DFT results

Crystal  Symmetry  Method  Result
Ca2HfVO6  P21/c  r2SCAN+U  V rms displacement from equilibrium along a, ⟨u_a²⟩^(1/2), at 298 K 0.058 Å; rms displacement of V along the b axis at 298 K 0.061 Å; u$_{rms}$ of V along c at 298 K 0.058 Å; O rms displacement from equilibrium along a, ⟨u_a²⟩^(1/2), at 298 K 0.079 Å; rms displacement of O along the b axis at 298 K 0.079 Å; u$_{rms}$ of O along c at 298 K 0.080 Å
CsErCdTe$_{3}$  Cmcm  r2SCAN+rVV10  Cd rms displacement from equilibrium along a, ⟨u_a²⟩^(1/2), at 298 K 0.127 Å; rms displacement of Cd along the b axis at 298 K 0.153 Å; u$_{rms}$ of Cd along c at 298 K 0.116 Å; Te rms displacement from equilibrium along a, ⟨u_a²⟩^(1/2), at 298 K 0.114 Å; rms displacement of Te along the b axis at 298 K 0.124 Å; u$_{rms}$ of Te along c at 298 K 0.113 Å
Ba2Cu2AlF12  P-1  r2SCAN  Al rms displacement from equilibrium along a, ⟨u_a²⟩^(1/2), at 298 K 0.077 Å; rms displacement of Al along the b axis at 298 K 0.081 Å; u$_{rms}$ of Al along c at 298 K 0.085 Å; F rms displacement from equilibrium along a, ⟨u_a²⟩^(1/2), at 298 K 0.112 Å; rms displacement of F along the b axis at 298 K 0.108 Å; u$_{rms}$ of F along c at 298 K 0.108 Å
Ca$_{2}$TiO$_{4}$  Pnma  r2SCAN  O rms displacement from equilibrium along a, ⟨u_a²⟩^(1/2), at 298 K 0.092 Å; rms displacement of O along the b axis at 298 K 0.089 Å; u$_{rms}$ of O along c at 298 K 0.083 Å
La2CrSbO7  Imma  r2SCAN+U  La rms displacement from equilibrium along a, ⟨u_a²⟩^(1/2), at 298 K 0.068 Å; rms displacement of La along the b axis at 298 K 0.086 Å; u$_{rms}$ of La along c at 298 K 0.081 Å; Cr rms displacement from equilibrium along a, ⟨u_a²⟩^(1/2), at 298 K 0.060 Å; rms displacement of Cr along the b axis at 298 K 0.059 Å; u$_{rms}$ of Cr along c at 298 K 0.058 Å
Sr$_{3}$Al$_{2}$Si$_{2}$  Immm  r2SCAN  Sr rms displacement from equilibrium along a, ⟨u_a²⟩^(1/2), at 298 K 0.100 Å; rms displacement of Sr along the b axis at 298 K 0.100 Å; u$_{rms}$ of Sr along c at 298 K 0.102 Å; Al rms displacement from equilibrium along a, ⟨u_a²⟩^(1/2), at 298 K 0.088 Å; rms displacement of Al along the b axis at 298 K 0.114 Å; u$_{rms}$ of Al along c at 298 K 0.087 Å
Ti$_{2}$Ni$_{2}$AlSb  I-42d  r2SCAN  u$_{rms}$ of Ti along c at 298 K 0.066 Å; rms displacement of Ti perpendicular to c at 298 K 0.066 Å; u$_{rms}$ of Ni along c at 298 K 0.065 Å; rms displacement of Ni perpendicular to c at 298 K 0.065 Å; u$_{rms}$ of Al along c at 298 K 0.069 Å; rms displacement of Al perpendicular to c at 298 K 0.072 Å
Cs$_{3}$TaS$_{4}$  Pnma  r2SCAN+rVV10  Cs rms displacement from equilibrium along a, ⟨u_a²⟩^(1/2), at 298 K 0.165 Å; rms displacement of Cs along the b axis at 298 K 0.205 Å; u$_{rms}$ of Cs along c at 298 K 0.165 Å; Ta rms displacement from equilibrium along a, ⟨u_a²⟩^(1/2), at 298 K 0.123 Å; rms displacement of Ta along the b axis at 298 K 0.158 Å; u$_{rms}$ of Ta along c at 298 K 0.122 Å
SnV$_{3}$O$_{8}$  P1  r2SCAN+U  O rms displacement from equilibrium along a, ⟨u_a²⟩^(1/2), at 298 K 0.072 Å; rms displacement of O along the b axis at 298 K 0.068 Å; u$_{rms}$ of O along c at 298 K 0.071 Å
Na$_{3}$NiH$_{5}$  Cmcm  r2SCAN  Na rms displacement from equilibrium along a, ⟨u_a²⟩^(1/2), at 298 K 0.148 Å; rms displacement of Na along the b axis at 298 K 0.148 Å; u$_{rms}$ of Na along c at 298 K 0.137 Å; Ni rms displacement from equilibrium along a, ⟨u_a²⟩^(1/2), at 298 K 0.111 Å; rms displacement of Ni along the b axis at 298 K 0.102 Å; u$_{rms}$ of Ni along c at 298 K 0.094 Å
ordered In$_{0.5}$Al$_{0.5}$F$_{3}$  R-3  r2SCAN  u$_{rms}$ of In along c at 298 K 0.076 Å; rms displacement of In perpendicular to c at 298 K 0.081 Å; u$_{rms}$ of Al along c at 298 K 0.075 Å; rms displacement of Al perpendicular to c at 298 K 0.080 Å; u$_{rms}$ of F along c at 298 K 0.110 Å; rms displacement of F perpendicular to c at 298 K 0.107 Å
CaMg$_{2}$Sb$_{2}$  P-3m1  r2SCAN+rVV10  u$_{rms}$ of Ca along c at 298 K 0.108 Å; rms displacement of Ca perpendicular to c at 298 K 0.112 Å; u$_{rms}$ of Mg along c at 298 K 0.111 Å; rms displacement of Mg perpendicular to c at 298 K 0.108 Å; u$_{rms}$ of Sb along c at 298 K 0.097 Å; rms displacement of Sb perpendicular to c at 298 K 0.094 Å
KLiTmF5  P21/c  r2SCAN  Tm rms displacement from equilibrium along a, ⟨u_a²⟩^(1/2), at 298 K 0.075 Å; rms displacement of Tm along the b axis at 298 K 0.081 Å; u$_{rms}$ of Tm along c at 298 K 0.075 Å; F rms displacement from equilibrium along a, ⟨u_a²⟩^(1/2), at 298 K 0.104 Å; rms displacement of F along the b axis at 298 K 0.117 Å; u$_{rms}$ of F along c at 298 K 0.105 Å
Ca$_{2}$Sc$_{2}$Si$_{2}$O  I4/mmm  r2SCAN  u$_{rms}$ of O along c at 298 K 0.104 Å; rms displacement of O perpendicular to c at 298 K 0.068 Å
Tl2MnHf2Se6  C2/m  r2SCAN+rVV10  Hf rms displacement from equilibrium along a, ⟨u_a²⟩^(1/2), at 298 K 0.096 Å; rms displacement of Hf along the b axis at 298 K 0.099 Å; u$_{rms}$ of Hf along c at 298 K 0.112 Å; Se rms displacement from equilibrium along a, ⟨u_a²⟩^(1/2), at 298 K 0.101 Å; rms displacement of Se along the b axis at 298 K 0.099 Å; u$_{rms}$ of Se along c at 298 K 0.109 Å
Hf$_{5}$Si$_{4}$  P4$_{1}$2$_{1}$2  r2SCAN  u$_{rms}$ of Hf along c at 298 K 0.061 Å; rms displacement of Hf perpendicular to c at 298 K 0.060 Å; u$_{rms}$ of Si along c at 298 K 0.068 Å; rms displacement of Si perpendicular to c at 298 K 0.067 Å